According to PBEsol+DMFT, P substituting for N in Co3GaN (space group R-3m) (1 in 7) has a largest persistent d-electron local moment in the paramagnet of 0.541 μ_B and a maximum short-time (τ = 0) d-shell moment of 1.520 μ_B.
At the PBEsol+DMFT level, the neutral point defect V_As in tetragonal As1 Ni2 P1 Rh2 (space group P4mm, no. 99) (24 atoms per supercell) shows a largest persistent d-electron local moment in the paramagnet of 0.121 μ_B and a maximum short-time (τ = 0) d-shell moment of 1.193 μ_B.
According to PBEsol+DMFT, B2 TiRu (space group Pm-3m) has a largest persistent d-electron local moment in the paramagnet of 0.049 μ_B and a maximum short-time (τ = 0) d-shell moment of 1.555 μ_B.
According to PBEsol+DMFT, the point defect Ag_Mg (next to 3 In, 3 Ir, 4 Mg and 1 Ni) in hexagonal In2 Ir1 Mg4 Ni1 (space group P-6m2, no. 187) (1 out of 16) has a largest persistent d-electron local moment in the paramagnet of 0.047 μ_B and a maximum short-time (τ = 0) d-shell moment of 0.904 μ_B.
According to PBEsol+DMFT, Cl substituting for O (site 1 of 2) in Ba2SrFeO6 (space group I4/m) (1 in 24) has a largest persistent d-electron local moment in the paramagnet of 2.729 μ_B and a maximum short-time (τ = 0) d-shell moment of 3.022 μ_B.
At the PBEsol+DMFT level, the point defect Mg_Cu in T′-phase La2CuO4 (1 out of 5) shows a largest persistent d-electron local moment in the paramagnet of 0.150 μ_B and a maximum short-time (τ = 0) d-shell moment of 0.758 μ_B.
At the PBEsol+DMFT level, BaAg2VS4 (space group I222) shows a largest persistent d-electron local moment in the paramagnet of 1.280 μ_B, a maximum short-time (τ = 0) d-shell moment of 2.009 μ_B and a quasi-particle mass in units of the bare band mass of 2.188.
At the PBEsol+DMFT level, cubic Fe4 Sc1 V1 (space group F-43m, no. 216) shows a largest persistent d-electron local moment in the paramagnet of 1.064 μ_B and a maximum short-time (τ = 0) d-shell moment of 2.213 μ_B.
According to PBEsol+DMFT, rhombohedral Mo7 V1 (space group R-3m, no. 166) has a largest persistent d-electron local moment in the paramagnet of 0.072 μ_B and a maximum short-time (τ = 0) d-shell moment of 1.838 μ_B.
At the PBEsol+DMFT level, the (100) surface of SrRh2Ga2 (space group I4/mmm) (4.3 Å film) shows a largest persistent d-electron local moment in the paramagnet of 0.045 μ_B, a maximum short-time (τ = 0) d-shell moment of 1.096 μ_B and a quasi-particle mass in units of the bare band mass of 1.095.
At the PBEsol+DMFT level, tetragonal Ni2 Rh3 (space group I4/mmm, no. 139) shows a largest persistent d-electron local moment in the paramagnet of 0.211 μ_B and a maximum short-time (τ = 0) d-shell moment of 1.304 μ_B.
According to PBEsol+DMFT, the point defect Zr_Sc in orthorhombic Cr1 Mg1 S4 Sc1 (space group Imma, no. 74) (1 out of 4) has a largest persistent d-electron local moment in the paramagnet of 3.317 μ_B and a maximum short-time (τ = 0) d-shell moment of 3.500 μ_B.